First-principles data

Formula	Case	Method	Remark	Result
oxygen interstitial near the heterointerface of an amorphous Al2O3 film on amorphous InGa3Zn2O8	0.9 Å into the amorphous InGa3Zn2O8 from interface 2, bonded to 1 Al + 1 Ga + 1 O at charge +2, bonded to 1 Ga + 1 In + 1 Zn at charge -2	HSE06	one site in one model; this method missed its lab check	isotropic hyperfine coupling constant A_iso of the 17O nucleus with the most spin density, charge state +1 -37.8 MHz
a Ga vacancy with added H near the interface of amorphous SiO2 on amorphous InGaZnO4 (model 2)	2.4 Å into the amorphous InGaZnO4 from interface 1	HSE06	one site in one model; the defect moves or rebonds away from this site; this method missed its lab check	isotropic hyperfine coupling constant A_iso of the 17O nucleus with the most spin density, charge state +1 -50.5 MHz
a Ga vacancy with added H near the interface of amorphous Al2O3 on amorphous InGaZnO4	2.2 Å into the amorphous InGaZnO4 from interface 1	HSE06	one site in one model; the passivant doesn't stay bonded at the defect; its depth differs with its charge; this method missed its lab check	isotropic hyperfine coupling constant A_iso of the 17O nucleus with the most spin density, charge state +2 -40.6 MHz
O vacancy with 2 Al in place of 2 Hf beside it near the interface of monoclinic HfO2(001) on amorphous SiO2	located in the monoclinic-phase HfO2, 0.7 Å off interface #1	HSE06	one site in one model; this method missed its lab check	isotropic hyperfine coupling constant A_iso of the 17O nucleus with the most spin density, charge state +1 -62.2 MHz